1. amorphous mixed oxide of indium, gallium and zinc in the atomic proportions 1:2:1, Ga atom (neighbours O at 1.81, 1.83, 1.83 and 1.89 Å; nearest metal Ga at 3.04 Å), non-defective cell, melt-quench realization 6: r²SCAN (remark: not checked against measurements; a learned potential made the glass) initial-state ΔBE(Ga 1s) vs. the Ga mean in the defect-free film 0.22 eV
2. amorphous GaZnO_x (Ga/Zn = 5/1), Ga atom (bonded to 5 O; to 6 O without the defect; 2.44 Å from the defect) at an O vacancy with one H 4.0 Å away (charge +1; as H on metal; the missing O was bonded to 3 Ga; the metals nearest to the vacant site are Ga at 1.7 Å, Ga at 2.1 Å, Ga at 2.4 Å, Ga at 3.0 Å and Ga at 3.4 Å): r²SCAN (remark: not checked against measurements; a learned potential made the glass; includes a lasting rearrangement of the glass; without the cell's charged background, about 0.2 eV higher per unit of positive charge; with the core hole its sign may differ) initial-state ΔBE(Ga 1s) vs. the Ga mean in the defect-free film -0.36 eV, initial-state ΔBE(Ga 1s) vs. the same atom without the defect 0.23 eV